Compound, Symmetry, Case, Functional, Remark, Surface energy per unit area [J m⁻²], experiment
scheelite-type RbTcO4, I41/a, "(001) surface, 6.5 Å film", GGA-PBE, -, 0.18, -
titanium monosilicide, "Cmmm, #65", "(010)-oriented surface, film thickness 12.6 Å", PET-MAD-S 1.6 (machine-learned potential), -, 1.28, -
AsBrNaY, "R3m, #160", "(11-20)-oriented surface, film thickness 4.1 Å", r2SCAN+rVV10, doubtful: it includes the strain energy of another functional's geometry, 0.74, -
Ru, Fm-3m, "(110) surface, 8.1 Å film", SevenNet-0 (machine-learned potential), -, 3.11, -
CoSi3Th, "I4mm, #107", "(100)-oriented surface, film thickness 8.3 Å", r²SCAN, -, 1.39, -
bcc Fe, Im-3m, "(110) surface, 11.8 Å film", r²SCAN, doubtful: it includes the strain energy of another functional's geometry, 2.44, Fe (Im-3m): mean surface energy = 1.95 J/m² (in ultra high vacuum or helium)
Ge4Si2Ta3, "C2, #5", "(001)-oriented surface, film thickness 6.7 Å", MS2, doubtful: it includes the strain energy of another functional's geometry, 2.37, -
FeB-type YNi, Pnma, "(010) surface, 4.1 Å film", GGA-PBE, -, 1.20, -
NiRuSi2, "P2_1, #4", "(001)-oriented surface, film thickness 9.1 Å", MACE-MPA-0+D3(BJ) (machine-learned potential), -, 2.41, -
LaOS, "Cmce, #64", "(110)-oriented surface, film thickness 13.4 Å", PBEsol+D3(BJ), doubtful: it includes the strain energy of another functional's geometry, 1.30, -
Ge2IrNi, "Pmn2_1, #31", "(100)-oriented surface, film thickness 5.4 Å", MACE-MPA-0 (machine-learned potential), -, 1.42, -
AuCd, "R-3m, #166", "(11-20)-oriented surface, film thickness 6.0 Å", optB88-vdW, doubtful: it includes the strain energy of another functional's geometry, 0.75, -
PdAg3, P-6m2, "(11-20) surface, 5.6 Å film", GGA-PBEsol, -, 1.37, -
WAl12, Im-3, "(001) surface, 11.3 Å film", GGA-PBEsol, -, 1.36, -
Ge2MoTi, "P-6m2, #187", "(010)-oriented surface, film thickness 7.6 Å", r²SCAN, doubtful: it includes the strain energy of another functional's geometry, 1.66, -
CoMn, "Pm-3m, #221", "(110)-oriented surface, film thickness 4.0 Å", GGA-PBE, doubtful: it includes the strain energy of another functional's geometry, 2.66, -
ordered PbS0.75Se0.25, "R-3m, #166", "(10-10)-oriented surface, film thickness 4.9 Å", GGA-PBE, -, 0.24, -
monoclinic gallium sesquiselenide, -, "(010)-oriented surface, film thickness 18.0 Å", r2SCAN+D3(BJ), doubtful: it includes the strain energy of another functional's geometry, 0.48, -
CIn2S, "P3m1, #156", "(11-20)-oriented surface, film thickness 3.8 Å", GGA-PBE, -, 0.60, -
niobium diarsenide, "C2/m, #12", "(100)-oriented surface, film thickness 4.0 Å", MACE-MPA-0 (machine-learned potential), -, 1.03, -
C3TaTiV, "I4mm, #107", "(110)-oriented surface, film thickness 4.3 Å", PET-OMAD-S (machine-learned potential), -, 1.78, -
Co2Si2Zr, "I4/mmm, #139", "(100)-oriented surface, film thickness 5.6 Å", GGA-PBEsol, -, 2.87, -
Hf3O8W, "Cmmm, #65", "(100)-oriented surface, film thickness 6.8 Å", GGA-PBE, -, 0.75, -
ordered Cd0.5Hg0.5Se, "P3m1, #156", "(11-20)-oriented surface, film thickness 6.6 Å", r2SCAN+D4, doubtful: it includes the strain energy of another functional's geometry, 0.33, -